Computed values

r²SCAN gives a Ga atom (bonded to 4 O; 3.95 Å from the defect) (the higher in coupling of 2 such) at interstitial H (charge -1; as a hydroxyl; nearest metals Ga at 2.5 Å, In at 2.7 Å, Ga at 3.1 Å, In at 3.2 Å and Ga at 3.2 Å) in amorphous In-Ga oxide (In:Ga = 1:2) (remark: such values missed their lab check; a learned potential made the glass; the structure isn't a minimum in HSE06; metals trap two of the electrons, and in HSE06 such forms are almost never as stable as charge +1; includes a lasting rearrangement of the glass) a ⁷¹Ga QCC (C_Q) of 18.4 MHz and a η_Q of 0.79.

RPBE//rev-vdW-DF2 gives the reaction Ru(acac)* + H* → Ru* + Hacac* on Al/Ru-terminated RuAl(110) (Hacac: acetylacetone (enol), acac: acetylacetonate) (remark: the saddle is only one stage's, and another may be higher; a much lower path may exist; DFT didn't follow the whole path) a reaction barrier referenced to the separately adsorbed reactants of 2.02 eV.

LDA on r2SCAN+rVV10 geometries gives a free-standing (110) film of 6 cation layers cut from rutile (P42/mnm) TiO2 (2×1 cell, bare, doped with 1 Ba for Ti and 1 O vacancy per 38 Å² cell, dopants in the middle layers) (remark: not checked against measurements) a solution energy (taking up rock-salt BaO and giving off rutile TiO2) of 0.875 eV per Ba and an absolute change in vacuum-level offset upon doping of 0.59 eV.

optB88-vdW//rev-vdW-DF2 gives CH3CHC(ads) on Rh(100) (remark: the same calculation in rev-vdW-DF2 missed its lab check) a formation energy (reference species: CH4(g), H2(g)) of 1.91 eV.

PBEsol on r2SCAN geometries predicts that interstitially incorporated Ga in amorphous La2Si2O7 (q = 0, average of the lowest-energy sites of the cells) (remark: not checked against measurements; a learned potential made the glass) has a formation energy in the Ga-rich limit (bulk Ga reference) of 1.87 eV and an incorporation energy relative to an isolated Ga atom of -1.19 eV.

r2SCAN on HSE06 geometries gives a Si vacancy defect in zircon (ZrSiO4) (charge 0, spin 1, about C1 symmetry, nucleus: Si with 4 O at 1.62 to 1.64 Å, 3.07 Å from the atom with the most spin) (remark: a lower, rearranged state exists; the state is in doubt; the isotropic part lacks core polarization) a ²⁹Si isotropic hyperfine coupling constant of 0.66 MHz and a ²⁹Si dipolar hyperfine coupling T (A∥ = a_iso + 2T) of -0.40 MHz.

RPBE//rev-vdW-DF2 predicts that adsorbed Al(CH3)3 on iPr-dad-precovered (1.2 nm⁻²) Al/Ni-terminated NiAl(110) (1.64 nm² cell, iPr-dad: 1,4-diisopropyl-1,4-diazabutadiene) (remark: the same calculation in rev-vdW-DF2 missed its lab check on clean surfaces) has a chemisorption or physisorption energy (negative if bound) of 0.47 eV.

r²SCAN gives oxygen vacancy with incorporated nitrogen near the interface between amorphous HfO2 and the amorphous InGa3Zn2O8 beneath it (1.0 Å into the a-HfO2 from interface 1) (remark: one site in one model; the defect moves or rebonds away from this site; includes a wider rearrangement of the stack; the same calculation in HSE06 missed its lab check) a +5/+4 CTL referenced to the VBM of amorphous InGa3Zn2O8 of 1.26 eV and a +4/-1 CTL referenced to the VBM of amorphous InGa3Zn2O8 of 1.55 eV.

HSE gives a Ga vacancy defect complexed with an In atom occupying a Ga lattice site in GaN (charge -1, spin 1, about Cs symmetry, nucleus: In with 4 N at 2.04 to 2.19 Å, part of the defect, 4.57 Å from the atom with the most spin) (remark: the isotropic part lacks core polarization) a ¹¹⁵In isotropic hyperfine constant of -17.8 MHz and a ¹¹⁵In dipolar hyperfine coupling T (A∥ = A_iso + 2T) of 0.95 MHz.

PBEsol on r2SCAN geometries predicts that interstitially incorporated Mo in amorphous GeS2 (average of the lowest-energy sites of the cells) (remark: not checked against measurements; a learned potential made the glass; the guest binds to a flaw of the glass in some cells; inside a band) has an ε(4+/3+) − E_v of -0.37 eV and an ε(3+/0) − E_v of -0.16 eV.

r2SCAN+rVV10 predicts that diffusion of the interstitial H along the coincidence interface of NiAl(110) with two sheets of graphene (supercell with 9:20 surface unit cells, rotation angle 30°, in-plane strains in graphene of 0.8% and -1.2%) (remark: the same calculation in r2SCAN missed its lab check; an idealized interface) has a migration barrier along [001] of 0.28 eV, a migration barrier along [1-10] of 0.87 eV, a migration barrier along the easiest direction, referenced to bulk of -0.29 eV and a migration barrier in the easiest direction minus the bulk's, plus the segregation energy of -1.50 eV.

PBE0-D3(BJ)//ωB97X-D3(BJ) predicts that the gas-phase protolysis Ta(CH3O)(CH3)2Cl2 + CH3OH → Ta(CH3O)2(CH3)Cl2 + CH4 (remark: the same calculation in ωB97M-V missed its lab check on activation energies) has a 298 K activation enthalpy for the singlet channel measured from the separated-reactant asymptote of 12.1 kJ mol⁻¹.

r2SCAN on HSE06 geometries predicts that an O vacancy defect complexed with a Nb atom occupying a Hf lattice site in m-HfO2 (charge -1, spin 1, on the O site with 4 Hf at a mean 2.20 Å, about C1 symmetry, nucleus: O with 2 Hf at 2.00 to 2.07 Å and 1 Nb at 2.14 Å, 2.14 Å from the atom with the most spin) (remark: in a test radical the isotropic part was over 25% off the all-electron value) has a ¹⁷O Fermi contact term of -1.84 MHz and a ¹⁷O anisotropic hfi parameter (A∥ − a)/2 of -1.84 MHz.

r2SCAN+rVV10 gives the Mg_Ti–V_O defect complex at the 180° (100) domain wall in tetragonal PbTiO3 (a and b fixed to SrTiO3, charge state 0, defect sites at (0.5, 0.5, 0.5) and (0.5, 0.5, 0) in the non-polar parent cell, 65 Å² of wall per defect) (remark: not checked against measurements; the defect partly reverses its neighbours) an E_bind (defect–wall, positive when attractive) of 0.054 eV.

B2GP-PLYP-D3(BJ)//ωB97X-D3(BJ) predicts that the gas-phase dissociative ionization e⁻ + Co(CO)2(NO)(SMe2) → Co(CO)2(NO) + Me2S⁺ + 2 e⁻ (remark: not checked against measurements) has a 0 K thermochemical limit for the reaction of 9.84 eV.

r2SCAN on HSE06 geometries gives interstitial H complexed with a N atom occupying an O lattice site in hexagonal La2O3 (P-3m1, No. 164) (charge +1, spin 1/2, on the O site with 6 La at a mean 2.73 Å, about C1 symmetry, nucleus: La with 6 O at 2.30 to 2.78 Å and 1 N at 2.78 Å, 2.78 Å from the atom with the most spin) (remark: this charge is never the stable one) a ∫(ρ↑ − ρ↓) dV over the atom's Voronoi cell of 0.011 electrons.